Task: estimate the transition-state theory on r2SCAN+rVV10 result for the reaction O-H* + HfCl4 → O-HfCl3* + HCl at a full inhibitor layer of pinacolborane (bound by HBpin + H* → BC6H12O2* + H2; 3.3 per nm²) on amorphous HfO2 surface bearing 6.7 OH groups per nm² (in-plane cell area 1.19 nm², pressure of the gas 10 Pa) (remark: not checked against measurements; from a constrained structure, not a true saddle; includes a rearrangement of the surface; one patch of a glass that a learned potential made; other bonds change too; the separated products may be too high; the true top may be higher; with estimated vibrations).
Answer: log10 of the net rate per site in s⁻¹ at 150 °C, ignoring competing reactions -17.5, log10 of the net rate per site in s⁻¹ at 250 °C, ignoring competing reactions -14.4 and log10 of the net rate per site in s⁻¹ at 350 °C, ignoring competing reactions -12.3